Compound; System; Method; Remark; Mean static electronic polarizability [Å³]
gaseous PO2H; name: hydridodioxophosphorus; ωB97M-V without VV10//ωB97X-D3(BJ); not checked against measurements; 4.17
gaseous Ru(MeCp)H; name: hydrido(methylcyclopentadienyl)ruthenium; ωB97M-V without VV10//ωB97X-D3(BJ); not checked against measurements; 14.9